Computed values

formula & space group & case & experimental value & theory & remark & result \\
\hline
Al2SeS & - & isolated sheet, at the lattice parameters of Ga2SeS & - & hybrid DFT (HSE06) & - & E_vac − E_VBM 6.51 eV \\
Co3Ni2Si10 & C2/m & - & - & DFT (PBEsol) & - & electronic density of states near the Fermi level (within about 0.4 eV) 0.221 states/eV per atom \\
LaY4N5 & R-3m & +2% biaxial strain in the (0001) plane & - & DFT (PBE) & - & relative change in the (0001) interplanar spacing -1.024 % \\
CdMnO2 & R-3m & biaxially strained by +2.4% in the (0001) plane, cell otherwise fixed & - & DFT (PBE) & - & net magnetization 1.24 μB per atom \\
InAl4As3Sb2 & R3m & on the lattice of GaAl4As3Sb2 & - & DFT (PBEsol) & - & mean nearest-neighbour distance 2.505 angstrom; average nearest-neighbor distance at the 4-coordinate In site 2.582 angstrom \\
Na3Li2F5 & R-3m & - & - & MS2 & - & calculated band gap E_g 7.31 eV \\
AuAlAsI & R3m & (0001) in-plane biaxial strain of +1.6% & - & HSE06@PBE & - & calculated direct gap E_g,dir 1.619 eV \\
Sn2Pb3CGe4 & R3m & - & - & DFT (PBEsol) & - & cell volume per atom 27.7 Å3/atom \\
FeNiB & Fmmm & -1.5% biaxial strain in the (100) plane & - & DFT (PBEsol) & - & longest Ni–neighbour distance in the first coordination sphere 2.092 angstrom; relative change in the (100) interplanar spacing 1.514 % \\
Hg2SSe & R-3m & - & - & PET-MAD-S 1.6 (machine-learned potential) & - & E_f -0.09 eV per atom \\
ZrMoTe8 & P422 & - & - & DFT (LDA) & - & electronic density of states near the Fermi level (within about 0.2 eV) 0.321 states/eV per atom \\
TiTaNiAl9 & Fmm2 & on the lattice of TiTaNbAl9 & - & DFT (PBE) & - & mean nearest-neighbour distance 2.668 angstrom; average nearest-neighbor distance at the 12-coordinate Ni site 2.830 angstrom \\
In2S3 & R-3m & - & In2S3 (β, I41/amd): density 4.63 g/cm³ (300 K) & PBE+D3(BJ) & - & lattice parameter a 3.810 angstrom; unit cell dimension c 26.36 angstrom; density ρ 4.898 g cm⁻³; mean nearest-neighbour distance 2.583 angstrom; distance from indium to the closest atom in its first coordination shell 2.522 angstrom; longest In–neighbour distance in the first coordination sphere 2.827 angstrom \\
wurtzite indium monophosphide & - & P = 0.5 GPa & - & DFT (PBE) & - & relative change in volume ΔV/V_0 -0.821 % \\
NaAgCl2 & P-3m1 & - & - & GLLB-SC & - & hole conductivity effective mass (directional harmonic mean) 1.433 m0 \\
HfTiO4 & Pmc21 & - & - & SevenNet-0 (machine-learned potential) & doubtful & cell volume per atom 19.1 Å3/atom \\